Computed values

At the scalar-relativistic r²SCAN level, an isolated neutral Xe–Tl atom pair (lowest electronic state found) shows an energy of the HOMO with the atoms 1.5 Å apart of -2.65 eV, an energy of the HOMO with the atoms 1.6 Å apart of -2.66 eV, an energy of the HOMO with the atoms 1.8 Å apart of -2.64 eV, an energy of the HOMO with the atoms 2 Å apart of -2.61 eV, an energy of the HOMO with the atoms 2.2 Å apart of -2.59 eV and an energy of the HOMO with the atoms 2.4 Å apart of -2.60 eV.